Computed values

When the reaction O-Hf(NEtMe)3* + H2 → O-HfH(NEtMe)2* + HNEtMe (co-reactant's ligand exchange; following O-H* + Hf(NEtMe)4 → O-Hf(NEtMe)3* + HNEtMe; the grafted Hf is bonded to one O and one OH of the surface) on silanol-terminated SiO₂(101) in the α-cristobalite structure, α_OH = 4.9 OH/nm² (single silanols only) (1.63 nm² cell) is calculated with r2SCAN+rVV10, the bond distance of the new Hf-H bond in the product state is 1.89 Å. When InGaZnO₄:Sn (R3m, 11.1% substitution on the In site, [Sn] = 1.4×10²¹ cm⁻³) (crystal with Ga and Zn in separate layers, periodic array of neutral dopants, at the undoped r2SCAN lattice, no spin-orbit coupling) is calculated with HSE06 on r2SCAN geometries (remark: this method missed its lab check), the Burstein–Moss shift of the undoped host at the same electron concentration in the rigid-band approximation is 1.341 eV, the rigid-band electron optical effective mass of the undoped host at equal carrier density is 0.455 mₑ and the unscreened ħω_p (undoped host, rigid bands, same electron concentration) is 2.03 eV. We ran transition-state theory on optB88-vdW//r2SCAN+rVV10 on the reaction O-H* + MoO2Cl2 → O-MoO2Cl* + HCl at a full inhibitor layer of 1,2,4-triazole (bound by triazole + OH* → C2H2N3* + H2O; 2.7 per nm²), less one molecule per cell, on a-Al₂O₃ (7.2 OH/nm²) (1.11 nm² cell, gas at 10 Pa) (remark: not checked against measurements; one patch of a glass that a learned potential made; the slab has a lower form; with estimated vibrations) and found that its base-10 logarithm of the per-site net rate in s⁻¹ at 250 °C, assuming no competing reactions is 4.2, its base-10 logarithm of the per-site net rate in s⁻¹ at 400 °C, assuming no competing reactions is 4.2 and its base-10 logarithm of the per-site net rate in s⁻¹ at 550 °C, assuming no competing reactions is 4.1. We ran HSE06 hybrid DFT on an O dangling bond (backed by one Si) near the interface of SiO2 on Si0.75Ge0.25(110) strained to Si (5.8 Å into the amorphous SiO2 from interface 1) (remark: one site in one model; one charge is only metastable; this method missed its lab check; includes rebonding) and found that its vertical trap level above E_V of Si₀.₇₅Ge₀.₂₅, charge state 0 → -1 is 0.84 eV, its structural relaxation energy after vertical charging, q = 0 to q = -1 is 1.53 eV and its configuration coordinate displacement ΔQ for the 0/-1 transition is 10.4 amu^½ Å.